Simulation summary

Task: estimate the r2SCAN, contact part result for Co<sub>3</sub>FeB<sub>4</sub> in Pm (element: Fe).
Answer: Fermi contact hyperfine field at Fe 6.3 T